DFT results

TaPt2 [Cmcm], -1.5% uniaxial strain along [100]; GGA-PBEsol; calculated VBM–CBM gap 0.00 eV
3R-WS2 [R3m], +3% shear strain between [1-100] and [11-20]; DD-PBE0; calculated VBM–CBM gap 1.42 eV [experimental value: unstrained WS2 (3R, R3m): optical gap 2.07 eV]
KSbS [P21/m]; r²SCAN; calculated VBM–CBM gap 0.72 eV
Ba3HfSn2O9 [P-3m1]; HSE; calculated VBM–CBM gap 4.33 eV